First-principles data

DFT (r2SCAN) predicts that NbRh5V4 [No. 123] has a heat of formation of -0.4 eV atom⁻¹. rev-vdW-DF2 predicts that Zr2Sn3Se10 [C2/m] has a heat of formation of -0.7 eV atom⁻¹. DFT (PBEsol) predicts that a sheet of NbS6Sn2 has a heat of formation of -0.6 eV atom⁻¹. SevenNet-l3i5 (machine-learned potential) gives AgLuOSe [No. 129] a heat of formation of -1.9 eV atom⁻¹. vdW-DF-cx gives Ir3La4Zn [No. 25] (remark: doubtful: it includes the strain energy of another functional's geometry) a heat of formation of -0.5 eV atom⁻¹. rVV10 predicts that C10H2Br2O2S2 [No. 15] has a heat of formation of -0.1 eV atom⁻¹. BEEF-vdW predicts that indium sesquitelluride [No. 156] has a heat of formation of -0.1 eV atom⁻¹. Experimentally, In2Te3 (F-43m) has a formation enthalpy of -47 kcal/mol, or -0.408 eV/atom (298 K). DFT-LDA gives carborundum [No. 194] (remark: doubtful: it includes the strain energy of another functional's geometry) a heat of formation of 0.3 eV atom⁻¹. Measurements on SiC (phase not stated) find a formation enthalpy of -65.3 kJ/mol (298 K).